DFT results

MACE-MPA-0 (machine-learned potential) run on Fe2Mn (P-3m1, #164) finished: volume = 11.1 Å³/atom
DFT (LDA) run on GaB3N2As2 (Pmm2) finished: calculated smallest direct gap = 1.120 eV
DFT-PBE run on PdAu6CoIn2 (P3m1) (remark: not the ground state) finished: formation energy = 0.04 eV/atom
MACE-MPA-0 (machine-learned potential) run on FeH2O2, 2D sheet, ε_biax = -1% in plane finished: lowest optical phonon at the zone centre (negative if imaginary) = 188.1 cm⁻¹
HSEsol run on As2Ga2In2PSb (C2, #5), under an applied pressure of 2 GPa finished: calculated band gap = 0.71 eV
MACE-MPA-0 (machine-learned potential) run on Hf2O6PbSn (P4/mmm, #123) finished: formation energy = -2.65 eV/atom
PET-OMat-S (machine-learned potential) run on Li2Pd7Pt7 (C2, #5), +1% equibiaxial strain in (001) finished: volume = 15.2 Å³/atom
DFT-r2SCAN run on CsCl-type ruthenium monosilicide, +1% equibiaxial strain in (001) (remark: doubtful: the k-mesh, or the interpolation on it, may be too coarse) finished: density of states within about 0.2 eV of the Fermi level = 0.126 states/eV per atom